Computed values

r2SCAN+SOC predicts that a neutral Cu-on-Si antisite (3-fold site) in CaLa2Cu4Si4 (Immm) (33-atom cell, from the pure elements) (remark: doubtful: it includes the strain energy of another functional's geometry) has a ΔEf of 1.44 eV.

DFT-HSE06 predicts that a neutral V_{Pd} center (site 4 of 4) in TaPd9Ga2 (P4/mmm) (pure-element reservoirs, 48-atom supercell) (remark: doubtful: it includes the strain energy of another functional's geometry) has a ΔEf of 1.94 eV.

DFT (LDA) gives a neutral Al_{Cu} center in AgCuAl6 (Fm-3m) (pure-element reservoirs, 32-atom supercell) (remark: doubtful: it includes the strain energy of another functional's geometry) a ΔEf of -0.08 eV.

DFT-PBEsol gives a neutral H_{i} center in Mg3Pd12Ag (P4/mmm) (pure-element reservoirs, 32-atom supercell) a ΔEf of -0.49 eV.

GAM predicts that a neutral V_{Zr} center in ZrCo5 (F-43m) (Co-rich limit, 24-atom supercell) has a ΔEf of 4.43 eV.

DFT-r2SCAN gives a neutral V_{Te} center (site 3 of 3) in ordered Hg0.8Zn0.2Se0.4Te0.6 (Cm) (pure-element reservoirs, 30-atom supercell) (remark: doubtful: a reported test of magnetic order or of stability may not show what is said of it) a ΔEf of 1.56 eV.

PET-OMat-S (machine-learned potential) gives a neutral V_{Zr} center (15-fold site) in Zr5GaSn2 (C2/c) (pure-element reservoirs, 32-atom supercell) a ΔEf of 2.30 eV.

DFT-PBEsol predicts that a neutral V_{Mg} center (14-fold site) in Mg2Pd (I4_1/amd) (Mg-rich limit, 48-atom supercell) has a ΔEf of 1.75 eV.